Q: What does rVV10 give for BiP3O4F4 [P1]?
A: The shear modulus (Hill average) is 11.95 GPa, the Young's modulus (Hill average) is 30.27 GPa and the Poisson's ratio (Hill average) is 0.266.

Q: What does r²SCAN give for triclinic W8NbMo [P-1] ((001) biaxial strain, ε = -3%)?
A: The lattice constant a is 5.114 Å, the lattice constant b is 5.115 Å, the lattice constant c is 6.452 Å, the density is 17.77 g/cm³, the mean distance to the nearest neighbour is 2.670 Å and the shortest distance from Nb to its first shell of neighbours is 2.681 Å.

Q: What does HSE give for orthorhombic Si4CGe3 [Amm2]?
A: The formation energy is 0.27 eV/atom.

Task: estimate the GGA-PBEsol result for tetragonal Zr2MoRh [P4/mmm] (with the lattice vectors of Zr2MoAg).
Answer: resistivity at 300 K 32.9 μΩ cm

Q: What does B3LYP give for monoclinic ordered Mg0.5Hg0.5Se [C2/m]?
A: The computed band gap is 2.14 eV.

Q: What does PET-OMat-S (machine-learned potential) give for orthorhombic ordered In0.75Al0.25As0.75Sb0.25 [Pmm2]?
A: The lowest optical phonon at the zone centre (negative if imaginary) is 49.15 cm⁻¹.

Q: What does HSEsol give for tetragonal TiZn2Si [P4/mmm] ((001) biaxial strain, ε = +1%)?
A: The volume is 14.0 Å³/atom.

Q: What does MACE-MPA-0+D3(BJ) (machine-learned potential) give for monoclinic Sb4O4SeS [Pm]?
A: The volume is 20.5 Å³/atom.

Q: What does rVV10 give for rhombohedral Sc2N [R-3m]?
A: The bulk modulus is 102 GPa.

Task: estimate the r²SCAN result for trigonal Ta2TiSi3C6 [P3m1] (shear strain of +1.2% between the [0001] and [11-20] directions).
Answer: density of states within about 0.4 eV of the Fermi level 0.289 states/eV per atom, energy relative to the unstrained cell 0.305 meV/atom and shear stress 0.683 GPa

Q: What does r²SCAN give for monoclinic Zr3S4Se2 [Cm] (remark: doubtful: it includes the strain energy of another functional's geometry)?
A: The formation energy is -1.74 eV/atom.

Q: What does HSE give for trigonal ordered In0.25Ga0.75P [P3m1]?
A: The computed band gap is 1.67 eV.

Task: estimate the optB88-vdW result for cubic PdAl2 [Fm-3m] ((001) biaxial strain, ε = +2.4%) (remark: without LO-TO splitting).
Answer: highest zone-center phonon 285 cm-1

Task: estimate the GGA-PBEsol result for orthorhombic Ru2AuAl3 [Cmmm].
Answer: density of states within about 0.2 eV of the Fermi level 0.206 states/eV per atom

Task: estimate the PET-MAD-S 1.6 (machine-learned potential) result for tetragonal Cd2PtAg [P4/mmm].
Answer: formation energy -0.24 eV/atom

Q: What does r²SCAN give for orthorhombic ordered Hg0.5Zn0.5S [Pna21] ((001) biaxial strain, ε = +1%)?
A: The lowest optical phonon at the zone centre (negative if imaginary) is 29.57 cm⁻¹.